First-principles data

Calculations on WMoTe4 (#12) (+0.75% uniaxial strain along [010]) with rev-vdW-DF2 (remark: doubtful) yield a directionally averaged hole effective mass (harmonic mean) of 1.468 m_0.

Calculations on Ga2AlSbAs2 (I-4m2) with GGA-PBE yield a directionally averaged hole effective mass (harmonic mean) of 0.081 m_0.